| Crystal | Space group | Method | Pressure coefficient of the band gap dE_g/dP [meV/GPa] | Theoretical dE_g/d ln V [eV] | Theoretical dE_g^dir/d ln V [eV] | Bulk modulus −V(∂P/∂V) [GPa] |
|---|---|---|---|---|---|---|
| AgAlSnTe4 | I-4 | r2SCAN+rVV10 | -113 | 3.41 | -0.89 | 30.3 |